Simulation summary

Compound & Space group & Case & Functional & Remark & Result & observed \\
\hline
rhombohedral TaCoNiSi$_3$ & R3m, No. 160 & As-for-Si substitution (next to 3 Co and 1 Ni), 1/12 substitution & r2SCAN & - & lattice constant a 3.870 Å; lattice constant c 19.44 Å; mean distance from the doped site to its 4 nearest neighbours 2.373 Å; change in volume per atom 0.944 % & - \\
monoclinic Pd$_7$Cu$_2$ & C2/m, No. 12 & - & r2SCAN & - & lattice constant a 11.57 Å; lattice constant b 3.843 Å; lattice constant c 6.065 Å; density 11.31 g/cm³; mean distance to the nearest neighbour 2.658 Å; β of the conventional cell 108.4 ° & - \\
tetragonal ErAgTe$_2$ & P$\bar{4}$2$_1$m, No. 113 & - & PBEsol & - & lattice constant a 6.911 Å; lattice constant c 4.729 Å; density 7.797 g/cm³; mean distance to the nearest neighbour 2.873 Å; shortest distance between two atoms 2.841 Å & density 7.6 g/cm³ (tetragonal, AgGdTe2 type, single crystal, X-ray) \\
tetragonal Mg$_4$YAu$_5$ & P4/mmm, No. 123 & Ga-for-Au substitution (site 1 of 3), 1/20 substitution & r2SCAN & doubtful: the k-mesh, or the interpolation on it, may be too coarse & lattice constant a 3.345 Å; lattice constant c 16.65 Å & - \\
monoclinic CaSn$_2$Br$_6$ & C2/m, No. 12 & - & rVV10 & - & lattice constant a 14.68 Å; lattice constant b 4.311 Å; lattice constant c 9.678 Å & - \\
orthorhombic CsNaC$_2$ & Pbcm, No. 57 & Si-for-C substitution (5-fold site), 1/16 substitution & r2SCAN & - & lattice constant a 8.528 Å; lattice constant b 6.917 Å; lattice constant c 6.623 Å; mean distance from the doped site to its nearest neighbour 1.681 Å; change in volume per atom 4.433 % & - \\
wurtzite SiC & - & Au-for-Si substitution, 1/36 substitution & r2SCAN & - & lattice constant a 3.087 Å; lattice constant c 5.073 Å; mean distance from the doped site to its 4 nearest neighbours 2.128 Å; change in volume per atom 1.281 % & - \\
tetragonal MgGeP$_2$ & I$\bar{4}$2d, No. 122 & Si-for-Mg substitution, 1/8 substitution & r2SCAN & - & lattice constant a 5.767 Å; lattice constant c 10.46 Å; mean distance from the doped site to its 4 nearest neighbours 2.302 Å; change in volume per atom -1.376 % & - \\
RuCo2NiAl4 & P4/mmm & - & r2SCAN & - & lattice constant a 5.742 Å; lattice constant c 2.905 Å & - \\
orthorhombic Fe$_5$Ga$_3$ & Cmmm, No. 65 & - & PBEsol & - & lattice constant a 7.113 Å; lattice constant b 7.374 Å; lattice constant c 3.613 Å & - \\
rhombohedral GeSb$_2$Te$_4$ & R3m, No. 160 & Tl-for-Ge substitution, 1/4 substitution & r²SCAN+rVV10 & - & lattice constant a 4.243 Å; lattice constant c 42.88 Å; mean distance from the doped site to its 3 nearest neighbours 3.022 Å; change in volume per atom 1.003 % & - \\
kesterite Cu$_2$ZnGeTe$_4$ & - & Co-for-Cu substitution (site 2 of 2), 1/10 substitution & r2SCAN & - & lattice constant a 6.025 Å; lattice constant c 12.04 Å; mean distance from the doped site to its 4 nearest neighbours 2.568 Å; change in volume per atom 0.466 % & - \\
triclinic Cs$_2$Hg$_3$Sn$_2$S$_8$ & P$\bar{1}$, No. 2 & Bi-for-Hg substitution (3-fold site), 1/6 substitution & PBEsol & - & lattice constant a 6.929 Å; lattice constant b 7.780 Å; lattice constant c 9.330 Å; mean distance from the doped site to its 3 nearest neighbours 2.713 Å; change in volume per atom 0.728 % & - \\
tetragonal MgZn$_6$O$_7$ & I$\bar{4}$m2, No. 119 & - & r2SCAN & - & lattice constant a 3.226 Å; lattice constant c 31.75 Å & - \\
hexagonal Hf$_4$Al$_3$ & P6/mmm, No. 191 & Y-for-Hf substitution (14-fold site), doped with 25% yttrium and biaxially strained by +3% in the (0001) plane & PBEsol & - & lattice constant a 5.466 Å; lattice constant c 5.401 Å; mean distance from the doped site to its 2 nearest neighbours 2.701 Å; change in volume per atom 2.296 % & - \\
hexagonal HfZr$_2$N$_3$ & P$\bar{6}$m2, No. 187 & - & r2SCAN & - & lattice constant a 3.171 Å; lattice constant c 16.41 Å & - \\
monoclinic InGa$_3$Al$_4$As$_8$ & C2, No. 5 & - & r2SCAN & - & lattice constant a 11.45 Å; lattice constant b 11.46 Å; lattice constant c 8.096 Å & - \\
Ca3Ni4Sn4 & I-43m & - & r2SCAN & - & lattice constant a 7.717 Å & - \\
rhombohedral Ga$_7$P$_3$As$_4$ & R3, No. 146 & - & r2SCAN & - & lattice constant a 10.42 Å; lattice constant c 9.651 Å & - \\
TaVRh6 & P4/mmm & Hf substituting for Ta, 1 in 4 & r2SCAN & - & lattice constant a 5.420 Å; lattice constant c 3.817 Å; mean distance from the doped site to its 12 nearest neighbours 2.755 Å; change in volume per atom 0.498 % & - \\
infinite-layer CaCuO$_2$ & - & Sc-for-Cu substitution, 1/8 substitution & r2SCAN & - & lattice constant a 3.884 Å; lattice constant c 3.147 Å; mean distance from the doped site to its 4 nearest neighbours 1.990 Å; change in volume per atom 2.109 % & - \\
Ti3AlC2 & P63/mmc & Au substituting for Al, 1 in 8 & r2SCAN & - & lattice constant a 3.067 Å; lattice constant c 18.68 Å; mean distance from the doped site to its 12 nearest neighbours 2.988 Å; change in volume per atom 0.098 % & - \\
Ba$_3$Zn$_2$Ge$_4$ & - & (110)-oriented slab, ~8 Å thick, indexed on the ordered crystal's axes & PBEsol & - & lattice constant a 6.528 Å; lattice constant b 8.940 Å; mean distance to the nearest neighbour 2.697 Å; height between the outermost atoms 6.810 Å & - \\
infinite-layer SrCuO$_2$ & - & Ba-for-Sr substitution, 1/8 substitution & r2SCAN & - & lattice constant a 3.915 Å; lattice constant c 3.499 Å; mean distance from the doped site to its 8 nearest neighbours 2.701 Å; change in volume per atom 1.925 % & - \\
A15 Mo$_3$Ir & - & - & r2SCAN & - & lattice constant a 4.968 Å & a = 4.959 Å (A15) \\
BaPtP2 & P2/m & Pd substituting for Pt, 1 in 8 & r2SCAN & - & lattice constant a 4.573 Å; lattice constant b 3.928 Å; lattice constant c 5.278 Å; mean distance from the doped site to its 4 nearest neighbours 2.412 Å; change in volume per atom -0.099 % & - \\
perovskite KNiF3 & Pm-3m & Al substituting for Ni, 1 in 6 & r2SCAN & - & lattice constant a 4.002 Å; mean distance from the doped site to its 6 nearest neighbours 1.816 Å; change in volume per atom 0.634 % & - \\
Pd2Cu3Ga8 & Cmmm & - & r2SCAN & - & lattice constant a 8.140 Å; lattice constant b 12.76 Å; lattice constant c 3.941 Å; density 7.797 g/cm³; mean distance to the nearest neighbour 2.527 Å; shortest distance between two atoms 2.482 Å & - \\
orthorhombic TiTaPt$_2$Al$_4$ & Pmm2, No. 25 & - & r2SCAN & - & lattice constant a 3.917 Å; lattice constant b 3.858 Å; lattice constant c 8.290 Å; density 9.636 g/cm³; mean distance to the nearest neighbour 2.746 Å; mean distance from Ta to its 12 nearest neighbours 2.805 Å & - \\
NbMo3S2Se6 & Cm & - & r²SCAN+D3(BJ) & - & lattice constant a 26.07 Å; lattice constant b 3.313 Å; lattice constant c 5.734 Å & - \\
tetragonal FeGa$_3$ & P4$_2$/mnm, No. 136 & Mn-for-Fe substitution, 1/8 substitution & PBEsol & - & lattice constant a 6.172 Å; lattice constant c 6.496 Å; mean distance from the doped site to its 9 nearest neighbours 2.440 Å; change in volume per atom 0.436 % & - \\
Zr2SnS2Se4 & Cm & - & r²SCAN+D3(BJ) & - & lattice constant a 6.495 Å; lattice constant b 3.756 Å; lattice constant c 18.22 Å; density 5.089 g/cm³; mean distance to the nearest neighbour 2.640 Å; mean distance from Zr to its 6 nearest neighbours 2.657 Å & - \\